Simulation summary

With r2SCAN meta-GGA, we obtain for a (0 1 0)-oriented SmRu$_2$B$_2$ surface [Fddd, orthorhombic] (B termination above SmRu$_2$) an outer atoms move out from slab middle (B) of -0.27 Å. Calculations on a (0 1 1)-oriented beta-zinc oxalate surface (O termination above O and C, from the bulk band edges) with r2SCAN meta-GGA yield an electron affinity of 4.1 eV. Calculations on a vacancy on the O sublattice in monoclinic GaAlO$_3$ (site 4i at 0.5 0 0.24) with r²SCAN with HSE06 band edges (remark: further charges may be stable) yield a transition level above valence band (+2/0) of 1.89 eV and a transition level below conduction band (+2/0) of 3.25 eV. Calculations on the (100) surface of La3Ru4Sn13 [Pm-3n] (ending in half a plane of Sn over 2 Sn and LaRu4 and, on the other side, ending in half a plane of Sn over La2Sn5) with r2SCAN meta-GGA yield a mean surface energy of 1.02 J/m² and a mean tensile surface stress averaged over directions of 1.7 N/m. With HSE06 hybrid DFT, we obtain for a (0 1 1)-oriented Ba$_2$La$_2$Co$_4$O$_{11}$ surface [Pmmm, orthorhombic] (a half layer of O termination above O, from the bulk band edges) an electron affinity of 3.9 eV. Calculations on a Mg dopant on a Ga site in InGaS$_3$ [Cmc2$_1$, orthorhombic] with r²SCAN+rVV10 with HSE06 band edges (remark: further charges may be stable) yield an emission width at 300 K (electron capture at charge 0) of 0.40 eV. Calculations on a vacancy on the Hf sublattice in tetragonal perovskite strontium hafnate (in the growth that favours it most) with r²SCAN with HSE06 band edges (remark: The perfect crystal gains by a distortion that a defect or a carrier set off in another calculation, so it is probably unstable at 0 K, and these numbers are for the undistorted form) yield a formation energy with Fermi level at valence band top (charge +2) of 4.21 eV, a formation energy with Fermi level at valence band top (charge +1) of 5.39 eV, a formation energy with Fermi level at valence band top (charge 0) of 6.58 eV, a formation energy with Fermi level at valence band top (charge -1) of 8.45 eV, a formation energy with Fermi level at valence band top (charge -2) of 10.47 eV and a formation energy with Fermi level at valence band top (charge -4) of 13.09 eV. Calculations on a F dopant on a C site complexed with a vacancy on the C sublattice in 4H-silicon carbide with HSE06 hybrid DFT yield a net spin moment (charge +3) of 0 μB, a net spin moment (charge +2) of 1 μB, a net spin moment (charge +1) of 0 μB, a net spin moment (charge 0) of 1 μB and a net spin moment (charge -1) of 0 μB.